Within PBE+D3, As2Ga2Mg (No. 65) (remark: doubtful: the k-mesh, or the interpolation on it, may be too coarse) is found to have an average DOS within approximately ±0.2 eV of the Fermi level of 0.391 states/eV per atom.
C2Ge2Si3Sn (No. 25) (+1% biaxial strain parallel to (001)) was studied in rev-vdW-DF2, where its average DOS within approximately ±0.2 eV of the Fermi level equals 0.219 states/eV per atom.
FeTa2Zr (No. 123) was studied in r2SCAN+rVV10, where its average DOS within approximately ±0.2 eV of the Fermi level equals 0.834 states/eV per atom, its mean Fermi velocity ⟨vF⟩ equals 3.713 10⁵ m/s, its DOS spin polarization near EF equals 1.16 % and its maximum local spin moment equals 1.444 Bohr magnetons.
C2NbTa (No. 123) (uniaxially strained by -0.75% along [110]) was studied in WC+SOC, where its average DOS within approximately ±0.2 eV of the Fermi level equals 0.339 states/eV per atom and its mean Fermi velocity ⟨vF⟩ equals 8.482 10⁵ m/s.